Simulation summary

According to r2SCAN, intermetallic Lu₂Rh₃Cd (P-3m1) has a first-neighbor distance r(Lu–Rh) of 2.78 Å and a first-neighbor distance r(Rh–Cd) of 2.81 Å.

At the r2SCAN level, intermetallic Ba₆Sr₂Ca₃ (C2/m) shows a minimum Ba–Ba interatomic distance of 4.02 Å, a first-neighbor distance r(Ba–Ca) of 4.07 Å and a first-neighbor distance r(Sr–Ca) of 4.15 Å.

According to r2SCAN+U, iron niobium oxide (FeNbO₄) (C2/m) has a first-neighbor distance r(Nb–O) of 1.80 Å and a first-neighbor distance r(Fe–O) of 1.93 Å.

At the r2SCAN level, intermetallic PtCu₂Ga₂ (C2/m) shows a minimum Cu–Cu interatomic distance of 2.57 Å, a first-neighbor distance r(Cu–Ga) of 2.57 Å and a first-neighbor distance r(Pt–Ga) of 2.62 Å.

At the r2SCAN level, intermetallic La₈IrZn₂ (C2/m) shows a first-neighbor distance r(La–Ir) of 2.99 Å and a first-neighbor distance r(La–Zn) of 3.02 Å.

At the r2SCAN+rVV10 level, GaBr3 (P21/c) shows a first-neighbor distance r(Ga–Br) of 2.27 Å.

According to r2SCAN, intermetallic Mg₅NbRh₆ (Cmmm) has a first-neighbor distance r(Nb–Rh) of 2.62 Å and a first-neighbor distance r(Mg–Rh) of 2.65 Å.

At the r2SCAN+rVV10 level, Rb3AsS3 (P213) shows a first-neighbor distance r(As–S) of 2.27 Å and a first-neighbor distance r(Rb–S) of 3.24 Å.